Calculated properties

Q: What does r²SCAN give for SrPb3 [Pm-3m] (-2% biaxial strain in the (001) plane)?
A: The crystallographic density Dx is 9.559 g/cm3, the mean nearest-neighbor separation is 3.471 Å, the shortest Pb nearest-neighbour distance is 3.471 Å, the largest Pb–ligand distance in the first coordination shell is 3.544 Å and the relative change in the (001) interplanar spacing is 2.093 %.

Q: What does GGA-PBE give for GeS₂Sn [R3m]?
A: The crystallographic density Dx is 4.596 g/cm3, the mean nearest-neighbor separation is 2.681 Å, the length of lattice vector a is 3.958 Å, the unit cell dimension c is 20.41 Å and the average first-shell bond length around the S site is 2.773 Å.

Q: What does GGA-PBEsol give for Mo₂N₃Ru [Cmc2₁]?
A: The crystallographic density Dx is 9.518 g/cm3, the mean nearest-neighbor separation is 2.089 Å, the length of lattice vector a is 2.853 Å, the b lattice parameter is 14.84 Å, the unit cell dimension c is 5.521 Å and the average nearest-neighbor distance at the 6-coordinate Ru site is 2.141 Å.

Q: What does rev-vdW-DF2 give for AlGe₂SbSe₅ [P3m1]?
A: The crystallographic density Dx is 5.453 g/cm3, the mean nearest-neighbor separation is 2.704 Å, the length of lattice vector a is 3.903 Å, the unit cell dimension c is 15.90 Å and the average first-shell bond length around the Se site is 2.785 Å.

Task: estimate the GGA-PBE result for magnesite (MgCO3) [R-3c].
Answer: crystallographic density Dx 2.900 g/cm3, mean nearest-neighbor separation 1.462 Å, length of lattice vector a 4.688 Å, unit cell dimension c 15.22 Å and average nearest-neighbor distance at the 6-coordinate Mg site 2.131 Å
Measurements on it find a density of 3.04 g/cm³ (magnesite, synthetic) and a = 4.633, c = 15.013 Å (magnesite, single crystal, natural crystal).

Q: What does PBE+D3(BJ) give for MoS₃TeTi [P3m1]?
A: The crystallographic density Dx is 5.305 g/cm3, the mean nearest-neighbor separation is 2.467 Å, the length of lattice vector a is 3.253 Å, the unit cell dimension c is 12.56 Å and the average nearest-neighbor distance at the 3-coordinate Ti site is 2.357 Å.

Task: estimate the GGA-PBEsol result for KLiMoCl6 [F-43m].
Answer: crystallographic density Dx 2.683 g/cm3, mean nearest-neighbor separation 2.587 Å, length of lattice vector a 9.576 Å and average nearest-neighbor distance at the 6-coordinate Mo site 2.358 Å

Q: What does GGA-PBE give for BiO₆RuSc₂ [R3]?
A: The crystallographic density Dx is 6.421 g/cm3, the mean nearest-neighbor separation is 2.085 Å, the length of lattice vector a is 5.484 Å, the unit cell dimension c is 14.77 Å and the average first-shell bond length around the Sc site is 2.113 Å.

Task: estimate the GGA-PBEsol result for As₃HgLiO₆ [R3].
Answer: crystallographic density Dx 4.210 g/cm3, mean nearest-neighbor separation 1.827 Å, length of lattice vector a 9.492 Å, unit cell dimension c 8.013 Å and average nearest-neighbor distance at the 9-coordinate Li site 2.625 Å

Q: What does LDA give for Co₂Hf [Fd3̄m]?
A: The crystallographic density Dx is 13.11 g/cm3, the mean nearest-neighbor separation is 2.504 Å, the length of lattice vector a is 6.697 Å and the average nearest-neighbor distance at the 16-coordinate Hf site is 2.807 Å.
Measurements on Co2Hf (Fd-3m) find a = 6.896 Å (C15, 298 K).

Q: What does GGA-PBEsol give for wurtzite CdSe [P6₃mc]?
A: The crystallographic density Dx is 5.624 g/cm3, the mean nearest-neighbor separation is 2.636 Å, the length of lattice vector a is 4.309 Å, the unit cell dimension c is 7.030 Å and the shortest distance between cadmium and a neighbouring atom is 2.636 Å.
Experiment gives it a density of 5.6738 g/cm³ (cadmoselite, X-ray density) and a = 6.05 Å.

Q: What does GGA-PBEsol give for BaO₆Sc₂Zr [P2₁/c]?
A: The crystallographic density Dx is 4.544 g/cm3, the mean nearest-neighbor separation is 2.043 Å, the length of lattice vector a is 10.69 Å, the b lattice parameter is 5.213 Å, the unit cell dimension c is 5.465 Å and the conventional unit-cell parameter β is 95.86 °.

Q: What does GGA-PBE give for Zr4CdAlC2 [P-6m2]?
A: The crystallographic density Dx is 6.112 g/cm3, the mean nearest-neighbor separation is 2.506 Å, the length of lattice vector a is 3.326 Å, the unit cell dimension c is 14.98 Å and the average nearest-neighbor distance at the 3-coordinate Zr site is 2.295 Å.

Q: What does GGA-PBEsol give for O₃SrTi [P4mm]?
A: The crystallographic density Dx is 5.146 g/cm3, the mean nearest-neighbor separation is 2.077 Å, the length of lattice vector a is 3.893 Å, the unit cell dimension c is 3.906 Å and the shortest distance between titanium and a neighbouring atom is 1.888 Å.
In experiments on O3SrTi (Pm-3m), the density is 5.123 g/cm³ (298 K).

Q: What does GGA-PBE give for AuCo₂Ge₄Pd [Pm]?
A: The crystallographic density Dx is 9.577 g/cm3, the mean nearest-neighbor separation is 2.430 Å, the length of lattice vector a is 5.619 Å, the b lattice parameter is 3.566 Å, the unit cell dimension c is 6.161 Å and the conventional unit-cell parameter β is 90.51 °.

Q: What does GGA-PBE give for AsAuCu₂Se₄ [P4̄2m]?
A: The crystallographic density Dx is 6.267 g/cm3, the mean nearest-neighbor separation is 2.457 Å, the length of lattice vector a is 5.776 Å, the unit cell dimension c is 5.678 Å and the average nearest-neighbor distance at the 4-coordinate Se site is 2.489 Å.

Q: What does GGA-PBE give for CNNi₈ [P4/mmm] (spins antiparallel between neighbouring (100) planes)?
A: The crystallographic density Dx is 7.901 g/cm3 and the mean nearest-neighbor separation is 2.014 Å.

Q: What does GGA-PBEsol give for Ge₅HfN₈ [R3̄m]?
A: The crystallographic density Dx is 7.282 g/cm3, the mean nearest-neighbor separation is 1.949 Å, the length of lattice vector a is 5.955 Å, the unit cell dimension c is 14.56 Å and the average nearest-neighbor distance at the 6-coordinate Hf site is 2.121 Å.

Q: What does GGA-PBEsol give for O₅TaV [Pmm2]?
A: The crystallographic density Dx is 5.738 g/cm3, the mean nearest-neighbor separation is 1.803 Å, the length of lattice vector a is 3.717 Å, the b lattice parameter is 12.41 Å, the unit cell dimension c is 3.915 Å and the average nearest-neighbor distance at the 6-coordinate V site is 1.928 Å.

Task: estimate the GGA-PBE result for galena (PbS) [Fm-3m] (+0.75% biaxial strain in the (001) plane).
Answer: crystallographic density Dx 7.252 g/cm3, mean nearest-neighbor separation 2.996 Å, shortest Pb nearest-neighbour distance 2.996 Å, largest Pb–ligand distance in the first coordination shell 3.024 Å and relative change in the (001) interplanar spacing -0.177 %
Experiment gives unstrained PbS (cubic, Fm-3m) a density of 7.6 g/cm³ (298 K).

Q: What does GGA-PBEsol give for Co₆Ge₅VZr [P6̄m2]?
A: The crystallographic density Dx is 8.645 g/cm3, the mean nearest-neighbor separation is 2.444 Å, the length of lattice vector a is 4.936 Å, the unit cell dimension c is 7.820 Å and the average nearest-neighbor distance at the 6-coordinate V site is 2.424 Å.

Q: What does GGA-PBE give for ZrVH4 [R-3m]?
A: The crystallographic density Dx is 5.166 g/cm3, the mean nearest-neighbor separation is 1.889 Å, the length of lattice vector a is 3.192 Å, the unit cell dimension c is 15.97 Å and the average nearest-neighbor distance at the 8-coordinate V site is 1.897 Å.

Task: estimate the PBE+D3(BJ) result for MoReS₄ [P6̄m2].
Answer: crystallographic density Dx 6.674 g/cm3, mean nearest-neighbor separation 2.398 Å, length of lattice vector a 3.143 Å, unit cell dimension c 11.93 Å and average nearest-neighbor distance at the 3-coordinate S site 2.398 Å

Q: What does GGA-PBEsol give for K [Im-3m]?
A: The crystallographic density Dx is 0.918 g/cm3, the mean nearest-neighbor separation is 4.512 Å, the length of lattice vector a is 5.210 Å and the average nearest-neighbor distance at the 8-coordinate K site is 4.512 Å.
In the lab, K (Im-3m) shows a density of 0.87 g/cm³ (288 to 293 K) and a = 5.32 Å (bcc, 293 K).

Q: What does GGA-PBE give for Ag₃KLi₄S₄ [P4̄3m]?
A: The crystallographic density Dx is 3.629 g/cm3, the mean nearest-neighbor separation is 2.623 Å, the length of lattice vector a is 6.191 Å and the average nearest-neighbor distance at the 4-coordinate K site is 2.864 Å.

Task: estimate the GGA-PBE result for Li2Pb [Fd-3m].
Answer: crystallographic density Dx 5.764 g/cm3, mean nearest-neighbor separation 2.986 Å, length of lattice vector a 7.987 Å and average nearest-neighbor distance at the 6-coordinate Li site 2.824 Å

Task: estimate the GGA-PBEsol result for Cu₂GaIr [Fm3̄m].
Answer: crystallographic density Dx 12.62 g/cm3, mean nearest-neighbor separation 2.552 Å, length of lattice vector a 5.893 Å and average nearest-neighbor distance at the 8-coordinate Ir site 2.552 Å

Q: What does GGA-PBEsol give for HfS₈Zr₃ [Pmm2]?
A: The crystallographic density Dx is 4.920 g/cm3, the mean nearest-neighbor separation is 2.528 Å, the length of lattice vector a is 4.360 Å, the b lattice parameter is 8.712 Å, the unit cell dimension c is 6.298 Å and the average first-shell bond length around the S site is 2.800 Å.

Task: estimate the GGA-PBE result for In₂Pt₈Sb [P4/mmm].
Answer: crystallographic density Dx 16.54 g/cm3, mean nearest-neighbor separation 2.790 Å, length of lattice vector a 4.049 Å, unit cell dimension c 11.71 Å and average nearest-neighbor distance at the 8-coordinate Sb site 2.706 Å

Task: estimate the rev-vdW-DF2 result for GeO₂Sn [P4mm].
Answer: crystallographic density Dx 5.762 g/cm3, mean nearest-neighbor separation 2.141 Å, length of lattice vector a 3.727 Å, unit cell dimension c 18.53 Å and average nearest-neighbor distance at the 4-coordinate Ge site 2.114 Å

Task: estimate the GGA-PBEsol result for Mo4InS8 [F-43m].
Answer: crystallographic density Dx 5.316 g/cm3, mean nearest-neighbor separation 2.370 Å and length of lattice vector a 9.808 Å

Q: What does PBE+D3(BJ) give for Nb₃S₈Ta [P6̄m2]?
A: The crystallographic density Dx is 5.277 g/cm3, the mean nearest-neighbor separation is 2.466 Å, the length of lattice vector a is 3.302 Å, the unit cell dimension c is 23.87 Å and the average nearest-neighbor distance at the 6-coordinate Nb site is 2.465 Å.